[HSE06 (relaxed in HSE06)] amorphous gallium zinc oxide (Ga:Zn = 2:1 in atomic ratio) with interstitial fluorine, averaged over sites, Fermi level at EC, chemical potential from ½F2 (remark: a learned potential made the glass; not checked against measurements): energy of formation for charge state -1 = -3.61 eV
[transition-state theory on HSE06-D3(BJ)//r2SCAN+rVV10 with a ωB97M-V cluster correction] (101)-oriented alpha-cristobalite SiO2 with a silanol number of 4.9 OH/nm2 (all single silanols), reaction O-H* + SiH3(NEt2) → O-SiH3* + HNEt2 (first ligand exchange), 1.63 nm² surface cell (remark: r2SCAN+rVV10 missed its lab check on barriers): log10 of the rate constant (s⁻¹) for reaction from the adsorbed state at 100 °C = 7.5, log10 of the rate constant (s⁻¹) for reaction from the adsorbed state at 200 °C = 8.4, log10 of the rate constant (s⁻¹) for reaction from the adsorbed state at 300 °C = 9.0, log10 of the rate constant (s⁻¹) for reaction from the adsorbed state at 400 °C = 9.4
[r2SCAN+rVV10] (0001)-oriented hexagonal La2O3 with a hydroxylated surface carrying 10.0 OH sites per nm², surface O atom (bonded to 3 La, and to B of the adsorbate; 0.8 Å below the adsorbate-free surface's top heavy atom) beside reacted B2H6 (rearranged), 0.83 nm⁻² coverage (remark: one of several forms of this termination; the surface is metastable, as it has a lower form; other products may be lower): O-La bond length (min) = 2.46 Å, longest O–La bond = 2.66 Å, O–B bond length to the adsorbate = 1.40 Å
[RPBE] Ir self-diffusion along the coincidence interface of Ir(111) with O-terminated α-quartz SiO2(0001), 13:4 surface unit cells, twist angle 13.9°, in-plane strain in SiO2 of -0.4% and -0.4% (remark: the same calculation in r2SCAN missed its lab check; an idealized interface; metastable, as the host can rebuild around the defect): diffusion activation energy along [-101], including any defect formation = 2.14 eV, diffusion activation energy along [1-21], including any defect formation = 2.14 eV, activation energy difference relative to bulk diffusion, along the easiest direction = -1.93 eV
[r2SCAN on HSE06 geometries] 3C-GaP, S_P–N_P pair, charge 0, spin 1/2, about Cs symmetry, nucleus: Ga with 1 N at 2.05 Å, 2 P at 2.43 to 2.44 Å and 1 S at 2.59 Å, with the most spin (remark: this charge is never the stable one): Voronoi spin population of the atom = 0.192 electrons
[r²SCAN] amorphous multicomponent oxide with In, Ga and Zn cations in a mole ratio of 3:2:1, In atom (bonded to 5 O; to 6 O without the defect; 2.48 Å from the defect) at an O vacancy (charge +2; the missing O was bonded to 3 In and 1 Ga; nearest metals In at 2.3 Å, In at 2.4 Å, Ga at 2.4 Å, In at 2.5 Å and Ga at 3.7 Å) (remark: not checked against measurements; a learned potential made the glass; without the cell's charged background, about 0.2 eV higher per unit of positive charge; with the core hole its sign may differ): In 1s XPS binding energy shift (initial-state approximation) referenced to the mean of all In sites in the defect-free film = -0.20 eV, initial-state In 1s core-level binding energy shift relative to the same atom in the defect-free structure = 0.49 eV
[PBEsol] perovskite BaZrO3 with 1 Ba for Zr and 1 O vacancy in 8 formula units, lowest arrangement found, stress-free, space group P1, pseudocubic axes a ≤ b ≤ c (remark: not checked against measurements; includes local shifts around the defects): mean Zr polar displacement ⟨ua⟩ = 0.113 Å, b component of the average Zr polar displacement = 0.035 Å, mean polar displacement Δ_Zr along c = 0.016 Å
[r²SCAN] TiSi2 (Cmcm, #63), vacancy-assisted tantalum migration, on the Ti site, paired with a V_Ti, axes a < c < b (remark: this method missed its lab check; an upper bound): activation energy of diffusion at a fixed vacancy concentration = 5.35 eV
[ωB97M-V//ωB97X-D3(BJ)] gaseous Te(NEtMe)2, name: bis(ethylmethylamido)tellurium (remark: not checked against measurements): vertical ionization potential = 7.81 eV, electron affinity E(optimized neutral) − E(optimized anion) = 0.42 eV, anion vertical detachment energy = 1.84 eV
[ωB97M-V//r2SCAN+rVV10] fluorinated bixbyite In2O3(111) with 3.4 F/nm², reaction In* + 3 F* + 3 NH3(g) → In vacancy + In(NH2)3(g) + 3 HF(g) at a top In atom (originally bonded to 3 O and 3 F), surface unit cell of 1.78 nm² (remark: r2SCAN+rVV10 missed its lab check on which materials etch): energy change of the overall reaction per etched atom = 8.16 eV
[binary-encounter-Bethe (BEB) theory on G0W0 levels//ωB97X-D3(BJ)] gaseous NbF4(NCO), name: tetrafluoro(isocyanato)niobium (remark: not checked against measurements): total electron-impact ionization cross section at the peak = 12.8 Å², electron energy E_max at peak ionization cross section = 108 eV
[RPBE] Co diffusion along the coincidence interface of Ru(0001) with Si-terminated 3C-SiC(111), 4:3 surface unit cells, twist angle 30°, in-plane strain in SiC of 1.4% and 1.4% (remark: the same calculation in r2SCAN missed its lab check; an idealized interface): segregation energy, E_seg, with respect to the most stable bulk site in Ru (negative for attraction) = -0.26 eV
[r²SCAN] amorphous multicomponent oxide with In, Ga and Zn cations in a mole ratio of 1:2:1, O atom (neighbours Ga at 1.82 Å (which has 4 O), Ga at 1.86 Å (4 O), Zn at 2.05 Å (4 O); 2.8 Å from the defect) at an O vacancy with one H 3.3 Å away (charge -1; as H on metal; the missing O was bonded to 2 Ga and 1 Zn; the metals nearest to the vacant site are In at 1.5 Å, Ga at 1.8 Å, Zn at 2.1 Å, In at 3.2 Å and Ga at 3.3 Å) (remark: such values missed their lab check; a learned potential made the glass; metals trap two of the electrons, and in HSE06 such forms are almost never as stable as charge +1): ¹⁷O quadrupole coupling C_Q (eQV_zz/h) = 6.02 MHz, electric-field-gradient (EFG) asymmetry η = 0.21
[ωB97X-D3(BJ)] Ta(NH2)Br4 + NH3 → Ta(NH2)2Br3 + HBr protolysis transition state in the gas phase, 2-step reaction in the singlet state, step 2: H-Br internuclear distance for the bond formed in going from reactants to products = 1.62 Å, MBO(H–Br) for the bond formed during the reaction = 0.68
[r2SCAN+rVV10] bare AlN(10-10), reaction GeH4(g) → GeH3* + H* (dissociative adsorption; GeH3 goes to the Al atom and H to the N atom) at two top atoms that face each other across a trough (bare Al and bare N), surface cell area 1.23 nm²: zero-point energy correction to the activation energy from the adsorbed state = -0.10 eV, difference in zero-point energy between the transition state and the separated reactants = -0.05 eV, ΔZPE_ads before reaction = 0.04 eV, change in zero-point energy from the separated reactants to the product = 0.11 eV
[rev-vdW-DF2] SiCl4 adsorbed on Si-terminated MnP-type RhSi(011) (axes b < a < c) precovered with 3.8 PF3 per nm², 1.58 nm² surface supercell (remark: this method missed its lab check on clean surfaces): Ead (negative = bound) = -0.41 eV, coverage-induced change in adsorption energy from the clean surface (positive if weaker) = 0.02 eV